HfTa2NbC4 (Pmm2, no. 25), Va(Nb)^0 defect, 32-atom cell by r2SCAN+SOC (remark: doubtful) -> DOS within ~0.4 eV of E_F 0.252 states/eV per atom
V6AlGe (Pm-3, no. 200) by PBEsol -> DOS within ~0.4 eV of E_F 1.372 states/eV per atom, spin polarisation in the vicinity of the Fermi level -3.82 %, maximum site-projected spin moment 0.100 Bohr magnetons
Fe2Co5Ni3 (P3m1, no. 156) by r2SCAN -> DOS within ~0.4 eV of E_F 0.902 states/eV per atom, spin polarisation in the vicinity of the Fermi level -71.20 %, maximum site-projected spin moment 2.711 Bohr magnetons
HfTa2WC4 (R3m, no. 160) by rev-vdW-DF2 -> DOS within ~0.4 eV of E_F 0.305 states/eV per atom
Zr2TaNbN4 (P3m1, no. 156) by vdW-DF -> DOS within ~0.4 eV of E_F 0.309 states/eV per atom
ScIr2In (P4/mmm, no. 123), Au(Ir) defect, 1 in 16 by PBEsol -> DOS within ~0.4 eV of E_F 0.287 states/eV per atom
PdAu2In (I-4m2), neutral Au vacancy (site 2 of 2), 32-atom cell by r2SCAN+SOC -> DOS within ~0.4 eV of E_F 0.335 states/eV per atom
ordered Sn0.6Ge0.4 (I-4m2, no. 119) by PBEsol -> DOS within ~0.4 eV of E_F 0.098 states/eV per atom
La2AlSi2 (P4/mbm, no. 127), Va(Al)^0 defect, 30-atom cell by BEEF-vdW -> DOS within ~0.4 eV of E_F 0.468 states/eV per atom
orthorhombic TiPd martensite, Co(Pd) defect, 25% Co by HSE06 -> DOS within ~0.4 eV of E_F 0.663 states/eV per atom
TiTaMoRu (F-43m, no. 216) by r2SCAN+SOC -> DOS within ~0.4 eV of E_F 0.656 states/eV per atom
Ga6N3As2Sb (Cm, no. 8) by HSE06 -> DOS within ~0.4 eV of E_F 0.088 states/eV per atom
Mg3Sc2Au2Zn (P-4m2, no. 115), Ni(Zn) defect, 1 in 4 by rVV10 -> DOS within ~0.4 eV of E_F 0.544 states/eV per atom
Sr2Rh4Sn3Bi (P-4m2, no. 115) by r2SCAN -> DOS within ~0.4 eV of E_F 0.565 states/eV per atom
Ti3VC3 (Cmcm, no. 63), Ti(i)^0 defect, 28-atom cell by HSE06 -> DOS within ~0.4 eV of E_F 0.314 states/eV per atom
Fe7Co2 (P-3m1), Au substituting for Fe (next to 4 Co and 4 Fe), 1 in 28 by PBEsol -> DOS within ~0.4 eV of E_F 0.819 states/eV per atom, spin polarisation in the vicinity of the Fermi level -0.44 %, net spin magnetisation per cell 79.47 Bohr magnetons, maximum site-projected spin moment 2.611 Bohr magnetons
rhombohedral antimony (R-3m, no. 166) by HSE12s -> DOS within ~0.4 eV of E_F 0.106 states/eV per atom
Y5InAl2 (Fmmm), neutral Y vacancy (9-fold site), 32-atom cell by HSE06 -> DOS within ~0.4 eV of E_F 0.646 states/eV per atom
HfTi2VN4 (P4mm, no. 99), Zr(Ti) defect (site 1 of 2), 1 in 8 by r2SCAN -> DOS within ~0.4 eV of E_F 0.537 states/eV per atom
Mg14InBi (P-6m2, no. 187), Ca(Mg) defect (next to 1 Bi, 1 In and 10 Mg), 1 in 42 by r2SCAN -> DOS within ~0.4 eV of E_F 0.394 states/eV per atom
SrRh6SiAs3 (P-6m2, no. 187), Rh(i)^0 defect, 33-atom cell by HSE06 -> DOS within ~0.4 eV of E_F 0.301 states/eV per atom
Mn6Co5Pt (Immm, no. 71), Va(Co)^0 defect (site 1 of 3), 24-atom cell by r2SCAN -> DOS within ~0.4 eV of E_F 0.887 states/eV per atom, spin polarisation in the vicinity of the Fermi level 34.21 %, net spin magnetisation per cell 50.16 Bohr magnetons, maximum site-projected spin moment 3.437 Bohr magnetons
MgSc2Sn2 (P4/mbm, no. 127) by HSE06 -> DOS within ~0.4 eV of E_F 0.345 states/eV per atom
Nb5Ge2Sb (I4/mcm, no. 140) by rev-vdW-DF2 -> DOS within ~0.4 eV of E_F 0.590 states/eV per atom
Nb6WZn (I4/mmm, no. 139), Ga(Zn) defect, 1 in 4 by HISS -> DOS within ~0.4 eV of E_F 0.803 states/eV per atom
Ta7Mo (P2/m, no. 10) by OFR2 -> DOS within ~0.4 eV of E_F 1.214 states/eV per atom
Zr2Pt3Se10 (P-3m1, no. 164) by HSEsol -> DOS within ~0.4 eV of E_F 0.090 states/eV per atom
Y6NiIn2 (P-62m, no. 189), Ta(Y) defect (14-fold site), 1 in 18 by r2SCAN -> DOS within ~0.4 eV of E_F 1.132 states/eV per atom
Hf2S (P63/mmc), Fe substituting for Hf, 1 in 16 by PBEsol -> DOS within ~0.4 eV of E_F 0.532 states/eV per atom, spin polarisation in the vicinity of the Fermi level -14.58 %, net spin magnetisation per cell 3.546 Bohr magnetons, maximum site-projected spin moment 2.821 Bohr magnetons
Ca6Mg3Cu11AuGa9 (C222) by HSE12s -> DOS within ~0.4 eV of E_F 0.381 states/eV per atom
LaNiCu11 (P-1, no. 2), Ni(Cu)^0 defect (next to 12 Cu, 1 La and 1 Ni), 26-atom cell by r2SCAN -> DOS within ~0.4 eV of E_F 0.397 states/eV per atom
MnFeIr4Ga8 (C2/m, no. 12) by PBEsol -> DOS within ~0.4 eV of E_F 0.481 states/eV per atom, spin polarisation in the vicinity of the Fermi level -40.22 %, maximum zone-centre vibrational frequency of the computational cell 266.6 cm-1, maximum site-projected spin moment 3.203 Bohr magnetons, formation energy referenced to the R-3m phases of MnIr2Ga4 and FeIr2Ga4 0.121 meV atom⁻¹